Formula	Space group	System	Theory	Remark	Workfunction [eV]
HfPt7	I4/mmm	(100) surface, 5.9 Å film	DFT (PBEsol)	-	5.31
molybdenum	-	(001) slab, ~8 Å thick, outermost Mo replaced by Fe	DFT (PBEsol)	-	4.50
Ti3MoCo2	P4/mmm	(101) surface, 8.6 Å film	HISS	-	3.94
MoCoGe	Pnma	(001) surface, 6.9 Å film	r2SCAN meta-GGA	-	4.40
CaPtGa2	Cmcm	(001) surface, 6.9 Å film	r2SCAN meta-GGA	-	3.95
LiPrO2	P2_1/c	(001) surface plane, d_slab = 5.5 Å	DFT (PBEsol)	-	2.71
FeZn2	Cmcm	(001) surface, 8.4 Å film	DFT (PBEsol)	-	4.74
HoPtSi	Pnma	(100) surface plane, d_slab = 3.5 Å	DFT (PBEsol)	-	2.64
ScTiIr	Pnma	(010) surface plane, d_slab = 8.6 Å	r2SCAN meta-GGA	-	3.88
CmPd3	Pm-3m	(111) surface plane, d_slab = 7.1 Å	DFT (PBEsol)	not the ground state	4.09
KAg2	P63/mmc	(10-10) surface, 5.0 Å film	r2SCAN+D3(BJ)-ATM	-	2.54
CoS2Cl2	C2/m	(001) surface plane, d_slab = 13.9 Å	TM	doubtful: a missing or small moment may come from starting with too little spin, or none	5.85
NbMo2	P-3m1	(10-10) surface plane, d_slab = 11.6 Å	DFT (PBEsol)	-	3.99
TbPd2Sn	-	(110) slab, ~10 Å thick, outermost Sn replaced by Pb	r2SCAN meta-GGA	doubtful: the cell isn't fully relaxed	3.35
BaAgF6	C2/m	(010) surface plane, d_slab = 3.8 Å	r2SCAN meta-GGA	-	7.75
NiAl4	I4/mmm	(110) surface plane, d_slab = 5.9 Å	HSE06 hybrid DFT	-	4.51